Formula & Space group & Case & Functional & Remark & DOS near E$_F$ (about ±0.2 eV) [states/eV per atom] \\
\hline
(10$\bar{1}$1)-oriented Cu$_5$Al$_2$ surface & R$\bar{3}$m & 11.5 Å thick & BEEF-vdW & doubtful: a label or description may not fit the structure that was computed & 0.331 \\